Simulation summary

At the DFT (PBEsol) level, Rb2LiAuH6 (I4/mmm) (+1% uniaxial strain along [100]) (remark: doubtful) shows a CBM effective mass of 0.86 mₑ. According to PET-OMat-S (machine-learned potential), VMoCu14 intermetallic (Imm2) has a softest optical mode frequency at q = 0 (negative if unstable) of 84.58 1/cm.